Computed values

With DFT (PBEsol), we obtain for the band of the antisymmetric Si-O stretch of O bonded to two Si (one mode per cell) at the reacting site before the step O-SiHCl2* + H2O → O-SiHCl(OH)* + HCl (earlier: SiHCl3 binds at O-H and loses Cl as HCl) on amorphous SiO2 with 4.1 OH per nm² (1.5 nm² cell) (remark: such values missed their lab check in r2SCAN+rVV10; one small patch, and a learned potential made the glass) a band position (harmonic approximation) of 1124 cm⁻¹.

Calculations on the surface reaction CHNH_ads → CH_ads + NH_ads over Mo(321) with RPBE//rev-vdW-DF2 yield an intrinsic activation energy of the surface step, from the adsorbed reactant of 0.70 eV.

Calculations on Cu migration by the vacancy mechanism in NiSi in Pnma (on Ni's site, paired with a vacancy of Ni, axes b < a < c) with DFT (r2SCAN) (remark: not checked against measurements; activation energies built on it missed their lab check) yield an E_m along [010] of 2.42 eV, an upper bound on the 3D migration barrier of 2.64 eV and a highest saddle-point energy for solute jumps, relative to the most stable solute–vacancy pair of 2.42 eV.

With r2SCAN+rVV10//rev-vdW-DF2, we obtain for SiH3Br adsorbed on W(110) (remark: the same calculation in rev-vdW-DF2 missed its lab check on binding energies; some starts fell apart, so it may be short-lived) a ΔG_ads (harmonic approximation, 200 °C, 10 Pa) of -2.04 eV, a ΔG_ads (harmonic approximation, 300 °C, 10 Pa) of -1.78 eV and a ΔG_ads (harmonic approximation, 400 °C, 10 Pa) of -1.53 eV.

With PBEsol ΔSCF on r2SCAN+rVV10 geometries, we obtain for a C atom (in C5H9O2; bonded to H and 2 C) of reacted acetylacetone (enol) (turned into C5H9O2 (with H from the slab, on Si)) on H-terminated Si(110) (one H per top-layer Si atom) (coverage 0.80 per nm²) (remark: other products may be lower) a C 1s core ionization energy (relative to the vacuum level of the surface with no adsorbate, calibrated using one experimental peak) of 288.77 eV.

Calculations on an isolated pair of neutral Sr and Hg atoms (lowest electronic state found, spin-unrestricted) with scalar-relativistic r2SCAN yield a 2M_S at R = 0.8 Å of 2, a 2M_S at R = 0.9 Å of 2, a 2M_S at R = 1 Å of 2, a 2M_S at R = 1.1 Å of 2, a 2M_S at R = 1.2 Å of 2 and a 2M_S at R = 1.3 Å of 2.

With r2SCAN+rVV10//rev-vdW-DF2, we obtain for Al/Ir-terminated IrAl(110) with adsorbed IrF3 (remark: the same calculation in rev-vdW-DF2 missed its lab check) an adsorption energy (negative values indicate binding) of -5.52 eV and a formation energy, ΔE_form, using solid Ir, HF gas and H2 gas as references of -0.04 eV.

Calculations on Al/Co-terminated CoAl(110) with adsorbed CH3CH(C)CH3 with r2SCAN+rVV10//rev-vdW-DF2 (remark: the same calculation in rev-vdW-DF2 missed its lab check; the slab's lower magnetic state isn't used) yield a formation energy relative to CH4(g) and H2(g) of 2.46 eV.

With r2SCAN-D4//ωB97X-D3(BJ), we obtain for electron-impact polar dissociation of Zn(NCO) gas to NCO⁻ + Zn⁺ (remark: not checked against measurements) a reaction threshold energy from thermochemistry at 0 K of 8.12 eV.

Calculations on the aqueous cleavage of the Si-O bond of Si(OH)3-OSi(OH)3 (a cluster model of SiO2) by HCl (3 further explicit waters, etchant at 1 mol/L, its parts already together, associative path) with ωB97M-V/C-PCM//B3LYP-D4 (remark: this method missed its lab check; the change with temperature is unreliable) yield a log10 of the Eyring rate constant per bond (s⁻¹) at 80 °C and 1 M preassociated etchant of 0.2.

Calculations on HfO2 (polar orthorhombic, Pca2_1) co-doped with Gd on 3.12% and Sc on 3.12% of cation sites, with charge-compensating vacancies on 1.56% of the O sublattice (stress-free, one quasi-random Hf30GdScO63 cell, uniform polarization reversal with the polar and spacer layers swapping roles) with HSE06 on r2SCAN+rVV10 geometries (remark: another path to the same state is lower; 4f levels left out) yield a theoretical band gap (at the transition state) of 5.3 eV.

Calculations on perovskite SrTiO3:Ca (4 Ca_Sr per 8 f.u.) (one quasi-random cell, stress-free, space group Pmm2, pseudocubic axes a ≤ b ≤ c) with DFT (PBEsol) (remark: not checked against measurements; the perovskite cell's tilts and polarity may come from its cation order) yield an average M–X–M angle between connected octahedra of 160.1 degrees.